Computed values

An O atom (bonded to 2 In and 2 Zn; 2.46 Å from the defect) at an O vacancy with one H 2.1 Å away (charge -1; as H on metal; the missing O was bonded to 1 Ga and 3 Zn; the metals nearest to the vacant site are Ga at 1.5 Å, Zn at 1.7 Å, Zn at 1.8 Å, Zn at 2.0 Å and Zn at 3.3 Å) in amorphous InGaZnO_x (In/Ga/Zn molar ratio 1/1/2) was studied in HSE06 on r²SCAN geometries (remark: such values missed their lab check; a learned potential made the glass; it may ionize in a larger cell; metals trap two of the electrons, and in HSE06 such forms are almost never as stable as charge +1), where its quadrupole coupling C_Q of ¹⁷O equals 1.92 MHz. Within HSE06 ΔSCF on r²SCAN+rVV10 geometries, an F atom (bonded to Mo; one of 6 alike) of intact adsorbed MoF6 on clean GaAs(110) surface (surface concentration Γ = 0.74 nm⁻²) (remark: its lab check passed, but had no case like this; less sure, as electrons probably drifted into a level that the hole pulls down) is found to have a core-level F 1s binding energy (from the vacuum level of the adsorbate-free surface, calibrated to one measured line) of 689.64 eV. One impact of a neutral 25 eV Ar atom on mixed Cl/F-terminated Si(100)-(2×1) made by exchanging 6.8 Cl per nm² for F on dimers fully capped with one Cl per dimer atom (perpendicular incidence, path 1.31 Å from one Si lying 2.5 Å below the top and 0.63 Å from a second Si lying 3.8 Å below the top, slab temperature 0 K, depths referenced to the highest host atom, positive downward) was studied in r²SCAN molecular dynamics (remark: one trajectory, not a mean), where its distance from the projectile to its nearest atom (at 541.1 fs) equals 2.59 Å. CH3Cl adsorbed on Mo/Si-terminated tetragonal MoSi2(110) was studied in rev-vdW-DF2 (remark: this method missed its lab check on binding energies), where its harmonic free energy of adsorption at 10 Pa (200 °C) equals 0.37 eV, its harmonic free energy of adsorption at 10 Pa (300 °C) equals 0.59 eV and its harmonic free energy of adsorption at 10 Pa (400 °C) equals 0.80 eV. Within LAK on r²SCAN geometries, an O atom (bonded to 2 In and 2 Zn; 2.65 Å from the defect) at an O vacancy (charge +2; the missing O was bonded to 3 In and 1 Zn; nearest metals In at 2.0 Å, Zn at 2.3 Å, In at 2.4 Å, In at 2.7 Å and In at 3.5 Å) in amorphous In-Zn oxide (In:Zn = 1:3) (remark: such values missed their lab check; a learned potential made the glass; includes a lasting rearrangement of the glass; the sign means little, as η is near 1) is found to have a quadrupole coupling C_Q of ¹⁷O of -2.70 MHz. Within DD-r²SCAN, the N_{C} defect in cubic diamond (C) (net magnetization 1 μB (q = 0), 0 μB (q = -1)) (remark: such values missed their lab check) is found to have a relaxation energy (charge 0, from the geometry of charge -1) of 0.32 eV, a Huang Rhys factor (charge 0, from the geometry of charge -1) of 3.5, an effective phonon energy (charge 0, along the 0/-1 configuration coordinate) of 91 meV, a relaxation energy (charge -1, from the geometry of charge 0) of 0.33 eV, a Huang Rhys factor (charge -1, from the geometry of charge 0) of 3.6 and an effective phonon energy (charge -1, along the 0/-1 configuration coordinate) of 90 meV. Within r²SCAN molecular dynamics, the recoil ejection of HfF from the surface of hydroxylated monoclinic HfO2(001), with 7.6 bridging OH per nm², then modified (OH replaced by F: 0.9 per nm²) (kick along the outward normal to the group HfF as a whole with ligands that it shared with its neighbours, which has 5 Hf-O and 1 F-Hf bonds to the surface and whose Hf lies 1.75 Å below the highest atom, 1.06 nm² cell at 0 K, one trajectory after a recoil of 17.99 eV, the departing fragment being the kicked atoms with any ligands that hung on them, less any that have broken away) (remark: may be off, as the trajectory didn't conserve energy well) is found to have a magnetic moment within the departing fragment's atomic spheres (at 13.3 fs) of 0.00 μB, a magnetic moment within the departing fragment's atomic spheres (at 26.8 fs) of 0.00 μB, a magnetic moment within the departing fragment's atomic spheres (at 41.8 fs) of 0.00 μB, a magnetic moment within the departing fragment's atomic spheres (at 58.3 fs) of 0.00 μB, a magnetic moment within the departing fragment's atomic spheres (at 79.3 fs) of 0.00 μB and a magnetic moment within the departing fragment's atomic spheres (at 104.8 fs) of 0.00 μB. Within LAK on r²SCAN geometries, a Zn atom (bonded to 4 O; 3.64 Å from the defect) at an O vacancy holding one H (charge -1; as H on metal; the missing O was bonded to 1 In, 1 Ga and 1 Zn; nearest metals Zn at 1.5 Å, Ga at 1.8 Å, In at 2.0 Å, Ga at 2.7 Å and Zn at 3.5 Å) in amorphous InGaZnO_x (In/Ga/Zn molar ratio 2/1/1) (remark: such values missed their lab check; a learned potential made the glass; the structure isn't a minimum in HSE06; it may ionize in a larger cell; metals trap two of the electrons, and in HSE06 such forms are almost never as stable as charge +1) is found to have a quadrupole coupling C_Q of ⁶⁷Zn of 24.0 MHz. Within r2SCAN, an O atom (bonded to 3 Ga; 3.98 Å from the defect) at an O vacancy holding two H (charge +2; as one H on metal and a hydroxyl; the missing O was bonded to 3 Ga; nearest metals Ga at 1.8 Å, Ga at 2.0 Å, Ga at 2.2 Å, Ga at 3.1 Å and Zn at 3.6 Å) in amorphous Ga-Zn mixed oxide with a molar Ga-to-Zn ratio of 5:1 (remark: not checked against measurements; a learned potential made the glass; without the cell's charged background, about 0.2 eV higher per unit of positive charge; with the core hole its sign may differ) is found to have an initial-state O 1s binding-energy shift (relative to its element's mean in the defect-free film) of 0.08 eV and an initial-state O 1s binding-energy shift (relative to the same atom without the defect) of 0.36 eV. Within HSE06, Rh on Zr's site in monoclinic ZrO2 [P21/c] (charge +1, spin 1, about C1 symmetry, nucleus: O with 1 Rh at 1.91 Å and 2 Zr at 2.13 to 2.14 Å, 1.91 Å from the atom with the most spin, mean of 2 alike) is found to have a net p spin on the atom (in its PAW sphere) of 0.066 electrons. Within HSE06 + one-dimensional multiphonon theory, the Ta_{i} defect in hexagonal GaN (net magnetization 0 μB (q = +5), 1 μB (q = +4)) (remark: the same atoms are lower as another defect; an unsure charge correction; other routes probably dominate; the repulsion is overstated; such values missed their lab check badly, and real capture can be far faster) is found to have a direct multiphonon capture cross-section at 300 K (hole capture at charge +4) of 7.4e-24 cm², a direct multiphonon capture cross-section at 450 K (hole capture at charge +4) of 6.9e-23 cm², a direct multiphonon capture coefficient at 300 K (hole capture at charge +4) of 7.4e-17 cm³/s and an activation energy of the capture cross-section near 300 K (hole capture at charge +4) of 0.16 eV. an O vacancy near the interface of orthorhombic Hf0.5Zr0.5O2(100) on amorphous Al2O3 (2.8 Å into the orthorhombic Hf0.5Zr0.5O2 from interface 2, at a site bonded to 2 Hf + 2 Zr) was studied in HISS (remark: one site in one model; shallow levels aren't counted), where its stable charge with the Fermi level at the VBM of orthorhombic Hf0.5Zr0.5O2 equals 2 e and its stable charge with the Fermi level at the CBM of orthorhombic Hf0.5Zr0.5O2 equals -2 e. Within transition-state theory on r²SCAN+rVV10, the etch step *CoF + *F → CoF2(g) (the Co is an adatom, and takes F from the terrace) on Co(0001) with 1.2 F per nm² on its terrace (0.84 nm² cell) (remark: not checked against measurements; the products lie above the transition state) is found to have a log10 of the rate constant of crossing the barrier in s⁻¹ (from the start of the path, 25 °C) of 5.0, a log10 of the rate constant of crossing the barrier in s⁻¹ (from the start of the path, 250 °C) of 8.4 and a log10 of the rate constant of crossing the barrier in s⁻¹ (from the start of the path, 600 °C) of 10.2. the reaction N2H4* + F* → NH2NH* + HF* on the Pt(111) surface was studied in rev-vdW-DF2, where its N-H distance in the transition state (breaking bond) equals 1.35 Å, its H-F distance in the transition state (forming bond) equals 1.10 Å, its magnitude of the transition state's imaginary frequency (rigid slab) equals 164 cm-1 and its net Bader charge on the adsorbate in the transition state equals -0.15 e. Within r2SCAN, an O atom (bonded to 3 In; 3.80 Å from the defect) at an O vacancy with one H 2.2 Å away (charge -1; as H on metal; the missing O was bonded to 2 In and 1 Zn; the metals nearest to the vacant site are In at 1.6 Å, In at 1.8 Å, Zn at 2.3 Å, In at 3.2 Å and In at 3.3 Å) in amorphous In-Zn mixed oxide with a molar In-to-Zn ratio of 1:1 (remark: not checked against measurements; a learned potential made the glass; the structure isn't a minimum in HSE06; it may ionize in a larger cell; metals trap two of the electrons, and in HSE06 such forms are almost never as stable as charge +1; without the cell's charged background, about 0.2 eV higher per unit of positive charge; with the core hole its sign may differ) is found to have an initial-state O 1s binding-energy shift (relative to its element's mean in the defect-free film) of -0.33 eV and an initial-state O 1s binding-energy shift (relative to the same atom without the defect) of -0.14 eV. the reaction SiH2Cl2* → SiH2Cl* + Cl* on Ru/Si-terminated CsCl-type RuSi(110) with 16.5 Ru per nm² preadsorbed (0.97 nm² surface supercell) was studied in harmonic transition-state theory on r²SCAN+rVV10//rev-vdW-DF2 (remark: the same calculation in rev-vdW-DF2 missed its lab check on clean surfaces' barriers; the surface itself rearranges; the program warned about an electronic state; an adsorbed state may be short-lived; a lower path, on which other bonds change too, may exist; the path may rise further; only an estimate, as no saddle converged), where its log10 of the backward rate constant in s⁻¹ (300 °C, per site at unit coverages) equals -14.9.